DFT (r2SCAN) gives Hf₅Te₄(110) surface (space group No. 87) (7.5 Å film) a mean nearest-neighbour (NN) spacing of 2.873 Å, a slab thickness between the outermost nuclei of 5.167 Å and a min. internuclear distance of 2.861 Å.

DFT (PBEsol) gives a (100)-oriented film of WCo₂Ni (about 9 Å thick ({110} on the underlying tetragonal axes), with Pt for the outermost Co) a calculated E_gap of 0.00 eV.

DFT (PBEsol) gives Sc₆Au₅Ag(010) surface (space group No. 65) (14.3 Å film) a specific surface energy of 1.25 J/m2.

DFT (PBEsol) predicts that TiPt₂Al (space group No. 123) (remark: without LO-TO splitting) has an ω_max(Γ) of 343 cm⁻¹.

hybrid DFT (HSE06) gives ordered Ta₀.₈₇₅Nb₀.₁₂₅N (space group No. 187) an average volume per atom of 10.5 Å3/atom.

MACE-MPA-0 (machine-learned potential) predicts that Sr₃Au₂SnPb₃ (space group No. 8) (remark: doubtful: this method may have relaxed the cell to another structure than the given one) has a formation energy of -0.53 eV/atom.

DFT-LDA predicts that Mg₂AuGaSe₄ (space group No. 121) has a me* of 0.08 mₑ.

hybrid DFT (HSE06) gives AgCdAlTe₃(010) surface (space group No. 8) (4.4 Å film) a specific surface energy of 0.20 J/m2.

DFT (r2SCAN) gives Mg₂PtPd₃(100) surface (space group No. 65) (6.0 Å film) a N(E) within ~0.2 eV of EF of 0.619 states/eV per atom.

DFT (r2SCAN) gives Sb₃Te₂Se₂(001) surface (space group No. 12) (14.3 Å film) a workfunction of 4.11 eV.

vdW-DF3-opt1 predicts that a neutral Cs self-interstitial (Csᵢ) in Cs₂AsTe₃ (space group No. 14) (24-atom cell, from the pure elements) (remark: doubtful: it includes the strain energy of another functional's geometry) has an E_form of -0.84 eV.

DFT-LDA gives CrPt₅ (space group No. 123) (remark: doubtful: the cells may differ in a second way, such as a distortion that only some of them made, so their differences needn't come from the stated change) a net magnetic moment μ of 0.00 Bohr magnetons per atom.

DFT (PBEsol) gives Cu4ZrS4 (space group I-42m) (remark: doubtful) a me* of 0.52 mₑ.

PET-OMat-S (machine-learned potential) gives V₂TaNb₂C₅ (space group No. 12) an average volume per atom of 10.5 Å3/atom.

SCAN+rVV10 predicts that chalcopyrite CdSnSb₂(110) surface (4.6 Å film) (remark: doubtful: it includes the strain energy of another functional's geometry) has a specific surface energy of 0.47 J/m2.

HISS gives PdNiF₆ (space group No. 148) a calculated E_gap of 4.56 eV.

hybrid DFT (HSE06) predicts that a Rh dopant on a Sn site (Rh_Sn) in kesterite-type CZTS (1 in 4) has a calculated energy separation between the highest filled and lowest empty states of 0.000 eV.

DFT (PBEsol) predicts that ordered Ga₀.₅Al₀.₅Sb (space group No. 122) has a hole eff. mass (directional harmonic avg.) of 0.105 mₑ, a modulus of rigidity (Hill average) of 30.15 GPa, a Young's modulus E in the Hill approximation of 75.99 GPa, a C11 of 81.02 GPa and a C12 of 38.84 GPa.

DFT (PBEsol) gives LaRhGe (space group No. 194) a bulk modulus B of 102 GPa.

PET-OMAD-S (machine-learned potential) predicts that NaCu2CaYS4 (space group P-42m) (remark: doubtful: the cell and its end members may not have kept one structure) has an enthalpy of mixing ΔH_mix from the P4̄3m end members Na₃CaYS₄ and Cu₃CaYS₄ of -31.37 meV atom⁻¹.

DFT (PBEsol) predicts that Y₂Pd₆Sb₃(101̄0) surface (space group No. 189) (13.1 Å film) (remark: doubtful: the cells may differ in a second way, such as a distortion that only some of them made, so their differences needn't come from the stated change) has a workfunction of 3.96 eV.

rVV10 gives Al₃As₂Sb (space group No. 31) a me* of 0.34 mₑ.

hybrid DFT (HSE06) gives the (010) surface of Cd4HgS4Te (space group Cm) (8.4 Å film) a specific surface energy of 0.30 J/m2.

hybrid DFT (HSE06) gives In₃Ga₂P₄Sb(112̄0) surface (space group No. 160) (8.2 Å film) a calculated E_gap of 1.72 eV.